First-principles data

(cyclopentadienyl)tris(dimethylamido)hafnium adsorbed on a full inhibitor layer of 1,2,4-triazole (bound by triazole → C2H3N3*; 2.7 per nm²) on bare W(110) slab (1.48 nm² supercell) was studied in rev-vdW-DF2//r2SCAN+rVV10 (remark: not checked against measurements), where its molecular adsorption energy (negative if bound) equals -1.08 eV. Within HSE06 on r2SCAN geometries, an O atom (bonded to 2 In and 2 Zn at 1.89 to 2.32 Å) in amorphous phase of In-Ga-Zn-O with 5:1:3 cation stoichiometry (sample 3, generated by quenching, no defect introduced) (remark: such values missed their lab check; a learned potential made the glass) is found to have a ¹⁷O quadrupole coupling C_Q (eQV_zz/h) of 0.81 MHz. An O atom (bonded to 3 In at 2.06 to 2.14 Å) in amorphous phase of In-Ga-Zn-O with 3:1:1 cation stoichiometry (sample 1, generated by quenching, no defect introduced) was studied in HSE06 on r2SCAN geometries (remark: such values missed their lab check; a learned potential made the glass), where its ¹⁷O quadrupole coupling C_Q (eQV_zz/h) equals 5.42 MHz. Within optB88-vdW//rev-vdW-DF2, MoO(OH)Cl2 on Mo(111) (remark: the same calculation in rev-vdW-DF2 missed its lab check; some starts fell apart, so it may be short-lived) is found to have a ΔEf [Mo(s), HCl(g), H2O(g), H2(g) reference] of -6.89 eV. Within B2GP-PLYP-D3(BJ)//ωB97X-D3(BJ), the gas-phase dissociative ionization e⁻ + GeH2Et2 → GeH2Et + C2H5⁺ + 2 e⁻ (remark: not checked against measurements) is found to have a thermodynamic threshold (T = 0 K) of 11.25 eV. Within PBEsol ΔSCF on r2SCAN+rVV10 geometries, a C atom (in C4H12N, which has no bond to the surface; bonded to 2 H, N and C; one of 2 alike) of reacted HNEt2 (turned into C4H12N (with H from the slab, with no bond to the surface)) on amorphous SiO2 with 4.1 OH groups/nm² (areal coverage of 0.69 per square nanometer) (remark: not checked against measurements; one small patch, and a learned potential made the glass; the surface is metastable, as it has a lower form; other products may be lower) is found to have a core-level C 1s binding-energy shift (relative to C bonded to 2 H, N and C in gaseous HNEt2) of 0.89 eV. Within HSE06, the Σ77 (8-23)[11-2] symmetric tilt grain boundary in diamond-cubic Si (remark: not checked against measurements) is found to have a work of separation, W_sep of 2.30 J m-2. one Sb atom on free-standing monolayer 1H-TaS2 with two S vacancies, one in each face and as close as they can be was studied in rev-vdW-DF2 (remark: not checked against measurements), where its permeation barrier across the sheet, referenced to the landing site equals 1.03 eV.